- reaction Rh(EtCp)(chd)* + O* → Rh(chd)* + cyclo[C(CH2CH3)(O)CHCHCHCH]* on Rh(211), chd: 1,3-cyclohexadiene: r2SCAN+rVV10//rev-vdW-DF2 (remark: this method puts whole depositions too far uphill; the slab's lower magnetic state isn't used) reaction energy for separately adsorbed reactants and products -0.68 eV
- amorphous InZnO_x (In/Zn = 1/2), O atom (bonded to 2 In and 1 Zn; to 3 In and 1 Zn without the defect; 3.21 Å from the defect) at an O vacancy (charge +2; the missing O was bonded to 3 In and 1 Zn; nearest metals In at 2.3 Å, Zn at 2.5 Å, In at 2.7 Å, In at 3.2 Å and In at 3.3 Å): r2SCAN (remark: such values missed their lab check; a learned potential made the glass) oxygen-17 quadrupolar coupling C_Q 4.36 MHz, quadrupole asymmetry parameter η 0.06
- gaseous GeCl3I, name: trichloroiodogermane: PBE0-D3(BJ)//ωB97X-D3(BJ) vertical IE 10.17 eV
- HCN(ads) → CH(ads) + N(ads) on Ru(0001) with a preadsorbed CH density of 9.8 nm⁻², in-plane cell area 1.02 nm²: harmonic transition-state theory on rev-vdW-DF2 (remark: this method missed its lab check on clean surfaces' barriers) log10(k_1/s⁻¹), forward step, T = 200 °C 4.7, log10(k_1/s⁻¹), forward step, T = 300 °C 6.2, log10(k_1/s⁻¹), forward step, T = 400 °C 7.2, log10 of the reverse rate constant in s⁻¹ at 300 °C, per site at unit coverages 0.3
- Mn adatom on free-standing 1H-MoSe2 monolayer with a MoSe_6 vacancy, one Mo removed with all six nearest Se, initial adsorption site, periodic layer of 74 atoms per supercell: r2SCAN+rVV10 E_HOMO vs. vacuum level on the side with the atom -5.40 eV, ε_LUMO relative to E_vac on the atom's side -5.17 eV
- monoclinic hafnium oxide [P21/c], F_i-Al_Hf complex, charge -1, spin 1/2, about C1 symmetry, nucleus: Hf with 8 O at 2.04 to 2.33 Å, 2.22 Å from the atom with the most spin: PBEsol on HSE06 geometries (remark: this charge is never the stable one) ∫(ρ↑ − ρ↓) dV over the atom's Voronoi cell -0.010 electrons
- Al3Sc(111) slab with one Mo atom substituted at the Sc site 4.9 Å below its Al/Sc-terminated surface: r2SCAN+rVV10 on rescaled rev-vdW-DF2 geometries (remark: the same calculation in rev-vdW-DF2 missed its lab check on pure metals) formation energy of substitutional Mo on the Sc site (referenced to the elemental solids) 1.44 eV
- amorphous In-Ga-Zn oxide (In:Ga:Zn = 2:1:3), O atom (neighbours Zn at 2.00 Å (which has 4 O), In at 2.07 Å (5 O), In at 2.18 Å (6 O), In at 2.20 Å (4 O); 2.6 Å from the defect) at an O vacancy (charge +1; the missing O was bonded to 2 In and 2 Zn; nearest metals Zn at 2.0 Å, In at 2.1 Å, In at 2.4 Å, Zn at 2.8 Å and In at 3.4 Å): LAK on r2SCAN geometries (remark: a learned potential made the glass; it may ionize in a larger cell; this form is never the stable one in HSE06) s-channel spin population in the atom's projector augmented-wave sphere 0.007 electrons, p component of the local spin magnetization in the PAW sphere 0.048 electrons